First-principles data

crystal & space group & theory & remark & excess enthalpy over a mechanical mixture of P4/mmm TaRh and P4/mmm TaAu [meV/atom] \\
\hline
tetragonal Ta₄Rh₃Au & #139 & rev-vdW-DF2 & doubtful: it includes the strain energy of another functional's geometry & 3.820 \\